Simulation summary

Within r2SCAN+rVV10, Ag2GeTe3 (Imm2, orthorhombic) is found to have a B_0 of 47 GPa. Ti4Cr2Ge5 (Ibam, orthorhombic) was studied in PBEsol, where its formation energy from the elements equals -0.6 eV atom⁻¹. ZrTiC (R3m, rhombohedral) was studied in r2SCAN, where its net spin moment equals 0.0 μ_B/atom. A neutral missing O atom in Co3In2O8 (C2/m, monoclinic) was studied in r2SCAN+U, where its vacancy-induced Δμ_tot equals 0.00 μ_B. orthorhombic perovskite CaVO3 was studied in r2SCAN+U+rVV10, where its formation energy from the elements equals -3.0 eV atom⁻¹. La3Os2O10 (C2/m, monoclinic) was studied in r2SCAN, where its theoretical minimum direct band gap equals 0.40 eV. a Sc5ZrN6(10-1) slab (C2/m, monoclinic) was studied in r2SCAN (remark: on (10−1), next to N and Sc), where its DFT-r2SCAN reaction barrier for H2 dissociation from the adsorbed molecular precursor equals 0.59 eV, its dissociative adsorption barrier of gas-phase H2 (r2SCAN) equals 0.489 eV, its r2SCAN dissociative adsorption energy of H2 (adjacent fragments) equals 0.34 eV and its transition-state energy E_TS for dissociative adsorption of H2 (r²SCAN) equals 0.49 eV. Within r2SCAN, Hf4NbN4 (I4/m, tetragonal) is found to have a formation energy from the elements of -1.7 eV atom⁻¹. CaCdPb (P-62m, hexagonal) was studied in r2SCAN, where its density equals 7.18 g/cm³, its signed distance to the hull of all other phases (positive above) equals 8 meV per atom, its atomization energy per atom equals 2.50 eV atom⁻¹ and its electronic DOS g(E_F) equals 0.18 per eV per atom. Within r2SCAN, Nb2Co3Ge (P6_3/mmc, hexagonal) is found to have an elongation of the Wulff shape of 1, a Wulff shape flatness of 1.06, a mean specific surface energy of the Wulff polyhedron of 2.41 J m⁻², a formation energy E_f of 5 nm NPs of 0.007 eV atom⁻¹ and an ECS sphericity of 0.98. Within BEEF-vdW, CaYSi2 (Amm2, orthorhombic) (compare: mixture) is found to have an E_f (BEEF-vdW) of -0.637 eV atom⁻¹, a standard deviation σ_BEEF of the formation energy E_f of 0.097 eV atom⁻¹, an uncertainty in the energy above the competing-phase mixture of 13 meV per atom and an ensemble fraction with E < E(competing-phase mixture) of 0.00 %. Within PET-MAD, on structures that it relaxed and DFT didn't, a rock-salt ZrN(100) slab (Fm-3m, cubic) (remark: on (100), with the saddle 0.28 eV below the gas) is found to have an activation energy for dissociative chemisorption of H2O(g) (ML potential energies and geometries) of 0.00 eV. Ga-site Li in Ga2BiP (I-42d, tetragonal) was studied in the study of a defect (r2SCAN, against HSE06's band edges), where its defect formation energy for a midgap Fermi level, minimized over the allowed atomic chemical potentials equals 1.33 eV. Within r2SCAN, Y13Mg2 (C2/m, monoclinic) is found to have a net spin moment of 0.0 μ_B/atom. Within PBEsol, BaNpO3 (Pm-3m) is found to have a Hubbard-I promotion energy of an f electron into empty conduction states of 5.4 eV. a Hf3Ru4In(11-20) slab (R-3m, rhombohedral) was studied in r2SCAN, where its work function equals 4.4 eV.